DFT results

According to HSE06 on r²SCAN geometries, a Ga atom (bonded to 4 O; 2.88 Å from the defect) at interstitial H (charge -1; as H on metal; nearest metals In at 1.8 Å, Zn at 2.0 Å, Ga at 2.9 Å, Ga at 3.0 Å and Ga at 3.2 Å) in amorphous InGaZnO₄ (a-InGaZnO₄) (remark: such values missed their lab check; a learned potential made the glass; usually not the lowest form at this charge; includes a lasting rearrangement of the glass) has a ⁷¹Ga quadrupolar coupling constant C_Q of 13.7 MHz.